At the r2SCAN + Boltzmann transport with a constant mean free path level, C15 LuIr₂ (r2SCAN-relaxed structure) (remark: not checked against measurements) shows a transverse orbital magnetoresistance Δρ/ρ at Bλ = 100 T nm (averaged over three axes) of 4.7 %, a transverse orbital magnetoresistance Δρ/ρ at Bλ = 1000 T nm (averaged over three axes) of 87 %, a relative resistivity change from orbital motion in a longitudinal magnetic field, averaged over three axes at Bℓ = 100 T nm of 1.3 % and a relative resistivity change from orbital motion in a longitudinal magnetic field, averaged over three axes at Bℓ = 1000 T nm of 20 %. According to rev-vdW-DF2, a bilayer of α-In2Se3-type In2S3 (fourfold side up) on α-In2Se3-type In2S3 (fourfold side down) sliding from AbBcA BaCcB to AbBcA CbAaC stacking (sites labeled bottom to top, uppercase for anions and lowercase for cations) (remark: not checked against measurements; a layer's own planes slip at some shifts, so it may keep its form only by symmetry; sensitive to the choice of valence shells; a change to the β form may be easier than sliding) has a sliding barrier ΔE of 22.35 meV per unit cell and an activation energy per unit area for layer sliding of 1.705 meV/Å^2. According to RPBE ΔSCF on r2SCAN+rVV10 geometries, a surface Co atom (bonded to 9 Co, and to Cl of the adsorbate; level with the adsorbate-free surface's top heavy atom; one of 6 alike) beside reacted MoOCl4 (split into Cl2MoO (on Co) and 2 × Cl (on Co)) on bare Co(0001) (coverage 1.19 per nm²) (remark: its lab check passed, but had no case like this; its calibration, in a metal, may not carry over; other products may be lower; about the mean of a spin-split line) has a Co 2p3/2 core-level binding energy relative to EF (calibrated against one experimental peak) of 778.09 eV. According to LAK on r2SCAN geometries, an H atom (neighbours In at 2.30 Å (which has 5 O); nearest O at 2.24 and 2.29 Å) with the most spin in its sphere at interstitial H (charge 0; as H on metal; nearest metals In at 2.3 Å, In at 2.5 Å, In at 2.6 Å, Ga at 2.7 Å and In at 2.8 Å) in underdense amorphous InGaZnO₄ of density 4.75 g/cm³ (remark: a learned potential made the glass; the structure isn't a minimum in HSE06; this form is never the stable one in HSE06) has a s-orbital spin population in the atom's PAW sphere of 0.302 electrons. According to B2GP-PLYP-D3(BJ)//ωB97X-D3(BJ), the gas-phase dissociative electron attachment e⁻ + Si(nPr)(OMe)2 → Si(OMe)2 + nPr⁻ (remark: not checked against measurements) has a thermochemical onset at 0 K of 1.67 eV. According to HSE06 on r2SCAN geometries, an In atom (neighbours O at 2.05, 2.11, 2.15, 2.23, 2.30 and 2.62 Å; nearest metal Ga at 3.18 Å; 4.9 Å from the defect) at an O vacancy (charge +1; the missing O was bonded to 3 In and 1 Zn; nearest metals In at 2.2 Å, In at 2.3 Å, Zn at 2.6 Å, In at 2.6 Å and Ga at 3.3 Å) in amorphous indium gallium zinc oxide with an atomic ratio of In:Ga:Zn = 4:1:1 (remark: a learned potential made the glass; it may ionize in a larger cell; this form is never the stable one in HSE06) has a s-orbital spin population in the atom's PAW sphere of 0.004 electrons, a p component of the local spin magnetization in the PAW sphere of 0.001 electrons and a spin-up minus spin-down d occupation in the atom's PAW sphere of 0.000 electrons. At the DFT (r2SCAN) level, a Zn atom (bonded to 5 O at 1.95 to 2.46 Å) in amorphous indium gallium zinc oxide with an atomic ratio of In:Ga:Zn = 2:1:2 (pristine, quenched model 4) (remark: such values missed their lab check; a learned potential made the glass) shows a ⁶⁷Zn NMR quadrupolar coupling parameter C_Q of -21.2 MHz and an asymmetry parameter of the nuclear quadrupole interaction of 0.36. According to r2SCAN+rVV10, the ligand transfer Cl* + Al(CH3)3 → CH3* + AlCl(CH3)2, which hands CH3 to a top Cu atom (originally bonded to 4 Cl) on CuCl₂(001) surface (lateral cell area of 1.67 nm²) (remark: this method missed its lab check on barriers; a higher saddle may lie on the way; a lower magnetic state may exist; a lower path may exist; a spin crossing wasn't calculated; its electronic state is in doubt) has an energy barrier from the adsorbed state of 0.96 eV, a saddle-point energy relative to the separated reactants of 0.47 eV, a reverse reaction barrier with the products still adsorbed of 0.94 eV and an overall barrier including desorption (largest rise from any state to a later one) of 0.96 eV. According to r2SCAN ΔSCF on r2SCAN+rVV10 geometries, a C atom (bonded to 2 H, C and S) of intact adsorbed EtSH on bare Cu(111) (coverage 1.14 per nm²) (remark: not checked against measurements) has a core-level C 1s binding-energy shift (relative to C bonded to 2 H, C and S in gaseous EtSH, after adding the adsorbate-free surface's work function) of -1.24 eV, an initial-state part of the C 1s shift (relative to C bonded to 2 H, C and S in gaseous EtSH, after adding the adsorbate-free surface's work function) of 1.29 eV and a final-state (screening) part of the C 1s shift (relative to C bonded to 2 H, C and S in gaseous EtSH, after adding the adsorbate-free surface's work function) of -2.53 eV. At the HSE06-D3(BJ) on r2SCAN+rVV10 geometries level, a 3-layer stack of WSe2 in AbA BcB CbC stacking (sites lettered from the bottom, anions in capitals) (remark: not checked against measurements) shows a change in electrostatic potential from the bottom vacuum to the top vacuum of -44.8 mV and an out-of-plane dipole moment per unit area P_2D (positive upward) of -0.397 pC/m. At the unimolecular rate theory on ωB97M(2)//PBE0-D3(BJ) level, gaseous RuCl3 (p = 10 Pa, p(N₂) = 100 Pa) (remark: the same calculation in ωB97M-V missed its lab check on main-group rates; spin-orbit coupling is treated only roughly) shows a common logarithm of the upper bound to the total one-step unimolecular thermal decomposition rate in s⁻¹ at 100 °C of -19.9, a common logarithm of the upper bound to the total one-step unimolecular thermal decomposition rate in s⁻¹ at 200 °C of -13.2, a common logarithm of the upper bound to the total one-step unimolecular thermal decomposition rate in s⁻¹ at 300 °C of -9.0, a common logarithm of the upper bound to the total one-step unimolecular thermal decomposition rate in s⁻¹ at 400 °C of -6.0 and a minimum possible temperature for the overall single-step unimolecular decomposition rate to reach 0.01 s⁻¹ of 620 °C. According to LC-ωPBE, a Si dangling bond backed by two C and one N near the nitrided SiO₂/4H-SiC(112̄0) interface (0.6 Å into the 4H-SiC from interface 2, total charge 0, reaction: Si• + H2 → Si-H + H) (remark: one path at one site in one model; the end was held apart, and is no minimum; the same calculation in HSE06 missed its lab check) has a reaction energy of 0.40 eV.